CePt3B (P4mm) / r2SCAN meta-GGA / ρ: 14.89 g/cm3 / energy relative to the most stable decomposition products: -68 meV per atom / E_coh: 6.41 eV/atom / density of states at the Fermi energy: 0.48 per eV per atom
Al7IrW12O48 (P1) / r2SCAN meta-GGA / ρ: 5.26 g/cm3 / energy relative to the most stable decomposition products: 27 meV per atom / E_coh: 6.37 eV/atom
rhombohedral Sr2Te (R-3m, no. 166) / vdW-DF3-opt2 / ρ: 3.83 g/cm3 / energy relative to the most stable decomposition products: 121 meV per atom / density of states at the Fermi energy: 0.46 per eV per atom
hexagonal PdTa3S6 (P6_322, no. 182), treated as non-magnetic / r²SCAN+rVV10 / ρ: 7.85 g/cm3 / E_coh: 5.91 eV/atom / density of states at the Fermi energy: 0.669 per eV per atom
Ag7CuCr8Hf8S32 (Fmm2) / r2SCAN meta-GGA / ρ: 5.42 g/cm3 / energy relative to the most stable decomposition products: 5 meV per atom / E_coh: 4.72 eV/atom
rhombohedral RbPt2Te3 (R-3m, no. 166) / r²SCAN+rVV10 / ρ: 7.75 g/cm3 / energy relative to the most stable decomposition products: -23 meV per atom / E_coh: 4.08 eV/atom
kravtsovite (PdAg2S) / r2SCAN meta-GGA / ρ: 8.44 g/cm3 / energy relative to the most stable decomposition products: 40 meV per atom / E_coh: 3.38 eV/atom / density of states at the Fermi energy: 0.10 per eV per atom
tetragonal Pd5AlTe (P4/mmm, no. 123) / r2SCAN meta-GGA / ρ: 9.75 g/cm3 / energy relative to the most stable decomposition products: 13 meV per atom / E_coh: 4.27 eV/atom / density of states at the Fermi energy: 0.46 per eV per atom